First-principles data

[transition-state theory on HSE06-D3(BJ)//r²SCAN+rVV10] a-SiO2 with F at an areal density of 4.1 × 10¹⁴ cm⁻², etch step (*O)3SiF + CH3F(g) → (*O)2SiF2 + *OCH3 (CH3F breaking the Si-O back bond), reacting Si: initial d(Si-F) = 1.56 Å, d(Si-O) = 1.61, 1.62, 1.64 Å, 1.61 Å bond broken, 1.45 nm² supercell (remark: r2SCAN+rVV10 missed its lab check on barriers; one patch of a glass that a learned potential made; one site of one small amorphous model; other bonds change too; the surface is metastable, as it has a lower form): log10 of the forward rate per vacant site (s⁻¹) from the gas at a reactant partial pressure of 1 Torr and 25 °C = -42.1, log10 of the forward rate per vacant site (s⁻¹) from the gas at a reactant partial pressure of 1 Torr and 250 °C = -23.1, log10 of the forward rate per vacant site (s⁻¹) from the gas at a reactant partial pressure of 1 Torr and 600 °C = -12.8, log10 of the elementary-step rate constant in s⁻¹ from the adsorbed state at T = 25 °C = -36.4, log10 of the elementary-step rate constant in s⁻¹ from the adsorbed state at T = 250 °C = -15.7, log10 of the elementary-step rate constant in s⁻¹ from the adsorbed state at T = 600 °C = -4.6
[transition-state theory on HSE06-D3(BJ)//r²SCAN+rVV10 with a ωB97M-V cluster correction] H/Si(100)-(2×1) with H-Si-Si-H dimers, etch step H2O2(g) → H2O (near the surface, with no covalent bond to it) + O (on the site's neighbour Si and a further Si), with the surface's Si-Si parted (the first reaction of H2O2 near the Si-Si back bond of (*Si)2(*SiH)SiH; biaxially strained by +2%), supercell cross-section 1.23 nm² (remark: r2SCAN+rVV10 missed its lab check on barriers; another bond may react more easily): log10 of the forward rate per vacant site (s⁻¹) from the gas at a reactant partial pressure of 1 Torr and 25 °C = -15.8, log10 of the forward rate per vacant site (s⁻¹) from the gas at a reactant partial pressure of 1 Torr and 250 °C = -8.0, log10 of the forward rate per vacant site (s⁻¹) from the gas at a reactant partial pressure of 1 Torr and 600 °C = -3.7, log10 of the elementary-step rate constant in s⁻¹ from the adsorbed state at T = 25 °C = -10.1, log10 of the elementary-step rate constant in s⁻¹ from the adsorbed state at T = 250 °C = -0.8, log10 of the elementary-step rate constant in s⁻¹ from the adsorbed state at T = 600 °C = 4.2
[transition-state theory on HSE06-D3(BJ)//r²SCAN+rVV10 with a ωB97M-V cluster correction] H-terminated Ge(110) (one H per surface Ge atom), etch step (*Ge)(*GeH)2Ge• + CH2F2(g) → (*Ge)(*GeH)2GeF + CH2F(g) (the dangling bond taking F from CH2F2), supercell cross-section 1.36 nm² (remark: r2SCAN+rVV10 missed its lab check on barriers; semilocal DFT tends to lower or remove radicals' barriers): log10 of the forward rate per vacant site (s⁻¹) from the gas at a reactant partial pressure of 1 Torr and 25 °C = -21.2, log10 of the forward rate per vacant site (s⁻¹) from the gas at a reactant partial pressure of 1 Torr and 250 °C = -10.8, log10 of the forward rate per vacant site (s⁻¹) from the gas at a reactant partial pressure of 1 Torr and 600 °C = -4.9, log10 of the elementary-step rate constant in s⁻¹ from the adsorbed state at T = 25 °C = -13.1
[transition-state theory on rev-vdW-DF2//r²SCAN+rVV10] β-Si3N4(0001) with 6.0 × 10¹⁴ OH/cm² and 6.0 × 10¹⁴ NH/cm², etch step (*N)SiF3 + HF(g) → *NH + SiF4(g) (HF breaking the last Si-N back bond, with a neighbouring group of the surface as the proton's relay; once the site has reacted with 2 HF), supercell cross-section 1.50 nm² (remark: r2SCAN+rVV10 missed its lab check on barriers; a lower path may exist; the surface is metastable, as it has a lower form): log10 of the forward rate per vacant site (s⁻¹) from the gas at a reactant partial pressure of 1 Torr and 25 °C = -20.3, log10 of the forward rate per vacant site (s⁻¹) from the gas at a reactant partial pressure of 1 Torr and 250 °C = -10.7, log10 of the forward rate per vacant site (s⁻¹) from the gas at a reactant partial pressure of 1 Torr and 600 °C = -5.6, log10 of the elementary-step rate constant in s⁻¹ from the adsorbed state at T = 25 °C = -19.9, log10 of the elementary-step rate constant in s⁻¹ from the adsorbed state at T = 250 °C = -6.2, log10 of the elementary-step rate constant in s⁻¹ from the adsorbed state at T = 600 °C = 1.1